orthorhombic CoLa2RhSr2 in #38, 1/1 SL by HSE06 → formation energy -0.13 eV per atom